Calculated properties

According to RPBE on r²SCAN geometries, the (111) extrinsic stacking fault in ruthenium [Fm-3m, no. 225] (remark: not checked against measurements) has a fault energy of -378 mJ/m².
According to r²SCAN with HSE06 band edges + a polaron self-interaction correction, a K atom occupying a Hf lattice site (K<sub>Hf</sub>) in baddeleyite-type hafnium oxide (remark: the host's gap may be too narrow; the carriers probably lie mostly on the host's atoms) has a transition level above valence band (-2/-3) of 1.88 eV and a transition level below conduction band (-2/-3) of 3.81 eV.
At the DLPNO-CCSD(T)/CBS//B3LYP-D4 plus ωB97M-V/SMD solvation level, the hydrolysis of the Si–C bond of Si(CH<sub>3</sub>)<sub>2</sub>(OH)-CH<sub>3</sub> (a low-k organosilicate cluster model) in aqueous solution (3 further explicit waters, in pure water, dissociative path) (remark: this method missed its lab check; the change with temperature is unreliable) shows a log10 of the Eyring rate per bond in s⁻¹ (80 °C, in pure water) of -20.8 and a log10 of the Eyring rate per bond in s⁻¹ (160 °C, in pure water) of -16.2.
According to CCSD(T) with measured sublimation enthalpies, MoCl<sub>5</sub>(g) + 5/2 HCOOH(g) → Mo(s) + 5/2 CO<sub>2</sub>(g) + 5 HCl(g) has a reaction enthalpy at 298 K of -1.34 eV.
According to LAK on r²SCAN geometries, a Zn atom (bonded to 4 O; 2.55 Å from the defect) at interstitial H (charge +1; as a hydroxyl; nearest metals Zn at 2.4 Å, Zn at 2.6 Å, In at 2.7 Å, In at 2.9 Å and Zn at 3.0 Å) in amorphous multicomponent oxide with In, Ga and Zn cations in a mole ratio of 5:1:6 (remark: such values missed their lab check; a learned potential made the glass) has a quadrupole coupling C_Q of ⁶⁷Zn of -24.7 MHz.
According to rev-vdW-DF2, a 3-layer stack of MoSi2N4 in AbBcBbA CaAbAaC AbBcBbA stacking (site order: bottom to top, uppercase = anion) (remark: not checked against measurements) has a spacing between the facing atomic planes of layers 1 and 2 (from the bottom) of 2.995 Å and a spacing between the facing atomic planes of layers 2 and 3 (from the bottom) of 2.995 Å.
At the optB88-vdW//rev-vdW-DF2 level, N<sub>2</sub>H<sub>4</sub> on β-Mo<sub>2</sub>N(001) with both Mo and N atoms in the terminating layer (remark: the same calculation in rev-vdW-DF2 missed its lab check) shows an adsorption energy (negative if bound) of -1.79 eV and a formation energy (against NH3(g) and H2(g)) of 0.09 eV.
According to HISS + transition-state theory with r²SCAN prefactors, an O vacancy in amorphous In-Ga-Zn oxide (In:Ga:Zn = 3:1:2) (168-atom sample no. 4) (remark: a learned potential made the glass; not checked against measurements; corrected for the glass's own relaxation) has a log10 of the defect's diffusivity in cm²/s (at 100 °C, Fermi level at the conduction band minimum, with trapping at charge 0) of -27.8, a log10 of the defect's diffusivity in cm²/s (at 200 °C, Fermi level at the conduction band minimum, with trapping at charge 0) of -22.1, a log10 of the defect's diffusivity in cm²/s (at 300 °C, Fermi level at the conduction band minimum, with trapping at charge 0) of -18.3 and a log10 of the defect's diffusivity in cm²/s (at 400 °C, Fermi level at the conduction band minimum, with trapping at charge 0) of -15.7.
At the rev-vdW-DF2 level, H<sub>2</sub>O<sub>2</sub> adsorbed on a bare TiSi<sub>2</sub> (C54) (001) slab (coverage 0.64 per nm², reacted: split into OH (on Ti) and OH (on Si and Ti), 1 O-O bond opened) (remark: not checked against measurements; the thin slab distorts; the surface is metastable, as it has a lower form; other products may be lower) shows a reactive adsorption energy from the gas (negative if exothermic) of -6.27 eV.
At the DD-PBE0 level, nitrogen substituting for oxygen in amorphous gallium zinc oxide with Ga:Zn = 2:1 (O site, d(Ga–O) = 1.84, 1.86, 1.89 Å in the defect-free cell) (remark: a learned potential made the glass; not checked against measurements, and a related check on crystals missed; one site in one model) shows a transition level below conduction band (+1/-1) of 1.81 eV and a transition level above valence band (+1/-1) of 2.36 eV.
According to r²SCAN+rVV10 on rescaled rev-vdW-DF2 geometries, substitutional N at the Ni site 1.4 Å below the Al-terminated NiAl(100) surface (relaxed N position: off-site) (remark: the same calculation in rev-vdW-DF2 missed its lab check on pure metals; the clean slab may be magnetic) has a substitution energy (N taken from gaseous NH3 minus 3/2 H2, Ni returned to ferromagnetic solid Ni) of -0.30 eV.
According to r²SCAN-D4/SMD//B3LYP-D4, the aqueous reaction between the F⁻ anion and Si(OH)<sub>3</sub>-CH<sub>2</sub>SiH<sub>3</sub> (a cluster analogue of SiC or SiCO) that breaks the Si–C linkage (explicit solvation by 3 further H2O, 1 mol dm⁻³ etchant, by an associative mechanism) (remark: this method missed its lab check; the change with temperature is unreliable) has a log10 of the Eyring rate per bond in s⁻¹ (80 °C, 1 mol/L of etchant) of -7.4.
At the DFT (r2SCAN) level, Ti on In's site with added H near the interface of amorphous HfO2 on amorphous In2O3 (3.0 Å into the amorphous In2O3 from interface 1) (remark: one site in one model; not checked against measurements) shows a passivation reaction energy (negative if exothermic) exchanging atoms with H2 molecules (Fermi level at mid-gap of amorphous In2O3) of -2.05 eV.
According to hybrid DFT (HSE06), Cl occupying the oxygen site in a-InGaZnO<sub>4</sub> (mean value over the sites) (remark: a learned potential made the glass; not checked against measurements) has a reaction energy of filling the O vacancy (negative if favourable) (from ½Cl2, charge 0 when empty and +1 when filled, Fermi level at the conduction band minimum) of -1.71 eV and a reaction energy of filling the O vacancy (negative if favourable) (from ½Cl2, charge +2 when empty and +1 when filled, Fermi level at the conduction band minimum) of -1.81 eV.
According to r²SCAN with HSE06 band edges, P on O's site in rhombohedral YOF [R-3m] (with the pure elements as reservoirs) (remark: not checked against measurements) has a formation energy with Fermi level in mid gap of 8.89 eV and a most stable charge with Fermi level in mid gap of 1 e.
According to r²SCAN+rVV10, the reaction SiH3Cl(g) → SiH3* + Cl* (dissociative adsorption; SiH3 goes to the C atom and Cl to the Si atom) at an atom of a step's edge and the lower terrace's nearest (bare C and bare Si) on otherwise H-covered 4H-SiC(0001) with bilayer steps (2.62 nm² cell) (remark: not checked against measurements) has an adsorption energy before reaction (negative if bound) of -0.29 eV and a reaction energy (from the separated reactants to the product) of -2.98 eV.
At the ωB97M(2)//PBE0-D3(BJ) level, the gas-phase reaction [MoH5]2 → 2 MoH5 (remark: not checked against measurements; far from the other functionals) shows a dissociation enthalpy at 298 K of 371.4 kJ/mol.
According to PBE0-D3(BJ), the gas-phase reaction Ba(iPr-amd)2 + H2O → Ba(OH)(iPr-amd) + HiPr-amd (iPr-amd: N,N'-diisopropylacetamidinato) has a magnitude of the transition state's imaginary frequency of 789 cm-1, a O-H distance in the transition state (breaking bond) of 1.205 Å, a Ba-N distance in the transition state (breaking bond) of 3.006 Å, a N-H distance in the transition state (forming bond) of 1.291 Å and a Ba-O distance in the transition state (forming bond) of 2.565 Å.
According to r²SCAN-D4//ωB97X-D3(BJ), the gas-phase dissociative ionization e⁻ + SiI → Si⁺ + I + 2 e⁻ (remark: not checked against measurements) has a thermochemical threshold energy at 0 K of 11.43 eV.
According to hybrid DFT (HSE06), oxygen vacancy (V_O) in amorphous indium zinc oxide with In:Zn = 2:1 (N = 168 atoms, sample 6, E<sub>F</sub> − E<sub>CBM</sub> = 0, with respect to ½O<sub>2</sub>) (remark: a learned potential made the glass; not checked against measurements) has a lowest formation energy plus long-range migration barrier (charge +2) of 2.49 eV.
At the r²SCAN with HSE06 band edges level, interstitial Cr in zinc-blende AlP [F-43m] (remark: a lower state may be missing; a charge may not be stable; such peaks were too low in GaN) shows an emission peak if radiative (electron capture at charge +2) of 1.83 eV.
According to rev-vdW-DF2, atomic Co adsorbed on Co/Si-terminated CoSi(100) precovered with 9.4 SiCl per nm² (cell cross-section 1.17 nm^2) has a shortest bond from adsorbate Co to surface Si of 2.21 Å and a shortest bond from adsorbate Co to surface Co of 2.60 Å.
According to r²SCAN with HSE06 band edges, a Ge atom occupying an Al lattice site (Ge<sub>Al</sub>) in aluminum arsenide (dopant-favourable growth limit, (Δμ_Ge, Δμ_Al) = (-0.05, -1.18) eV with respect to the elements) (remark: not checked against measurements) has a formation energy with Fermi level at valence band top (charge +1) of -0.71 eV, a formation energy with Fermi level at valence band top (charge -1) of 3.26 eV and a formation energy with Fermi level in mid gap of 0.33 eV.
At the r²SCAN+rVV10 level, atomic chlorine adsorbed on the Ge(100)-(2×1) surface with one OH and one H per dimer, all OH groups on the same side of the dimer row (adsorbate density 0.78 nm^-2) (remark: a self-trapped state could be lower; the gap nearly closes, so it's sensitive to the cell and method) shows a deformation energy of the surface of 0.32 eV, an interaction energy of the deformed adsorbate and surface of -2.39 eV, a nonlocal dispersion term of the adsorption energy of -0.16 eV, a zero-point energy change on adsorption of 0.02 eV and a highest harmonic wavenumber of the adsorbate of 143 cm-1.
According to LAK + Boltzmann transport with a constant mean free path, Li3Pb [Fm-3m] (r2SCAN structure) (remark: not checked against measurements) has a transverse orbital magnetoresistance Δρ/ρ (averaged over three axes, with field times mean free path at 100 T nm) of 0.63 %, a transverse orbital magnetoresistance Δρ/ρ (averaged over three axes, with field times mean free path at 1000 T nm) of 23 %, a longitudinal orbital magnetoresistance Δρ/ρ (averaged over three axes, with field times mean free path at 100 T nm) of 0.55 % and a longitudinal orbital magnetoresistance Δρ/ρ (averaged over three axes, with field times mean free path at 1000 T nm) of 18 %.
At the r²SCAN+rVV10 level, an O atom (in CO; bonded to C) of reacted COS (split into CO (on Ir) and S (on Ir)) on bare Ir(111) (coverage 0.98 per nm²) (remark: other products may be lower) shows a bond length O-C of 1.15 Å and a height above the adsorbate-free surface's top heavy atom of 3.2 Å.
According to optB88-vdW//rev-vdW-DF2, the decomposition of adsorbed Al(CH<sub>3</sub>CH(CH<sub>3</sub>)O)(CH<sub>3</sub>) to adsorbed Al(CH<sub>3</sub>) and CH<sub>3</sub>CH(CH<sub>3</sub>)O fragments on the Al-terminated (110) surface of γ-TiAl (remark: this method puts whole depositions too far uphill) has a reaction energy (each species adsorbed separately) of 0.21 eV.
At the hybrid DFT (HSE06) level, a Si dangling-bond site (backing atoms Si, Si, O) with incorporated fluorine in the vicinity of the interface of SiO<sub>2</sub> with (001)-oriented Si (at a depth of 1.3 Å in the Si from interface 1) (remark: one site in one model; the site was built around H, so may be tight; a lower structure may be missing; not checked against measurements) shows a passivation reaction energy (negative if exothermic) exchanging atoms with F2 molecules (Fermi level at mid-gap of Si) of -5.42 eV and a passivation reaction energy (negative if exothermic) from HF, releasing 1/2 H2 (Fermi level at mid-gap of Si) of -2.51 eV.
At the r²SCAN+rVV10 level, B-doped wurtzite Al<sub>0.67</sub>Sc<sub>0.33</sub>N with B on 8.33% of cation sites ((0001) film, biaxial strain ε = -2%, one quasi-random cation arrangement in an Al<sub>28</sub>Sc<sub>16</sub>B<sub>4</sub>N<sub>48</sub> cell) shows a mean Born effective charge of Al (perpendicular to c) of 2.63 e, a mean Born effective charge of Al (along c) of 2.73 e, a mean Born effective charge of Sc (perpendicular to c) of 3.14 e, a mean Born effective charge of Sc (along c) of 3.30 e, a mean Born effective charge of B (perpendicular to c) of 2.40 e and a mean Born effective charge of B (along c) of 2.43 e.
According to ωB97X-D3(BJ), gaseous Ir(CO)⁺ (triplet, cation of: carbonyliridium) has a Hirshfeld charge on the Ir atom of 0.76 e, a Hirshfeld charge on the carbonyl ligand of 0.24 e, a Hirshfeld spin population on the Ir atom of 1.96 and a Hirshfeld spin population on the carbonyl ligand of 0.04.
According to ωB97M-V//r²SCAN+rVV10, the reaction [C2H3O2]* + HfCl4 → Cl* + [C2H3O2]HfCl3 at a full inhibitor layer of acetic acid (bound by AcOH + OH* → C2H3O2* + H2O; 3.4 per nm²) on a-SiO<sub>2</sub> slab with 4.1 surface OH per nm² (simulation cell cross-section 1.45 nm²) (remark: not checked against measurements; an unconfirmed saddle; one patch of a glass that a learned potential made; the slab has a lower form) has a transition-state energy (relative to the separated reactants) of -0.28 eV and an activation barrier (from the adsorbed state) of 1.16 eV.
According to r²SCAN+rVV10, one Pb atom on free-standing monolayer 1H-MoS2 with a vacancy of one Mo and three of its S neighbours (cut from the upper face) (where it lands from above, in a periodic sheet of 77 atoms) has a highest filled level relative to the vacuum (on the atom's side) of -5.22 eV and a lowest empty level relative to the vacuum (on the atom's side) of -4.82 eV.